Cu₃Pd (space group No. 194), neutral point defect Hᵢ, 24 atoms per supercell; r2SCAN; density of states within about 0.4 eV of the Fermi level 0.284 states/eV per atom
Au₂Nb₃ (space group No. 139), point defect Co_Au, 1-in-10 replacement; PBEsol; density of states within about 0.4 eV of the Fermi level 0.730 states/eV per atom
Al₂AgZr₂(1 0 0) surface (space group No. 127), 6.6 Å thick layer; HSE06; calculated band gap 0.00 eV
TiMo5Pt2 (space group P-4m2), neutral Ti vacancy, 32-atom cell; r²SCAN+D3(BJ)+SOC; density of states within about 0.4 eV of the Fermi level 0.931 states/eV per atom
SrPd (space group P21/m); PET-MAD-S 1.6 (machine-learned potential); volume 27.2 Å³/atom
Ag₂Au₄Pd₅(1 0 0) surface (space group No. 2), 14.3 Å thick layer; HSE06; calculated band gap 0.00 eV
WTaC₂(112̄0) surface (space group No. 187), 7.4 Å thick layer; r2SCAN; surface energy 3.27 J/m2
Ga₃FeMg₂(101̄0) surface (space group No. 194), 9.0 Å thick layer; PBEsol; density of states within about 0.2 eV of the Fermi level 0.523 states/eV per atom; spin polarisation near the Fermi level -22.48 %; largest spin moment on one atom 1.355 μB
Ga₄Fe₄Y₃(0 0 1) surface (space group No. 217), 10.9 Å thick layer; LDA; density of states within about 0.2 eV of the Fermi level 0.920 states/eV per atom; spin polarisation near the Fermi level 1.83 %; largest spin moment on one atom 1.751 μB
GaInAg₂Sr (space group No. 44), neutral point defect V_Sr, 25 atoms per supercell; HSEsol; density of states within about 0.4 eV of the Fermi level 0.375 states/eV per atom
Zn2SeTe (space group Cm), neutral Te vacancy (site 1 of 3), 36-atom cell, from the pure elements; PBEsol; formation energy 2.90 eV
MoIrSi (space group Pnma), As substituting for Si, 1 in 8; LDA (remark: doubtful: it includes the strain energy of another functional's geometry); substitution energy 1.49 eV
Sr2Sc2O5 (space group C2/m), (010) surface, 6.2 Å film; r2SCAN; calculated band gap 3.31 eV
Zr3TiIn3Se8 (space group R-3m); HSE06; density of states within about 0.4 eV of the Fermi level 0.432 states/eV per atom
Ga₂InPAs₂ (space group No. 156), point defect C_P (site 2 of 2), 1-in-8 replacement; PBEsol (remark: doubtful); net spin moment of the cell 0.384 μB; largest spin moment on one atom 0.023 μB
Zn₈SSe₄Te₃ (space group No. 6), neutral point defect V_Zn (site 6 of 8), 32 atoms per supercell; r2SCAN; mean outward shift of the defect site's first shell of neighbours -0.028 Å; largest shift of a host atom 0.152 Å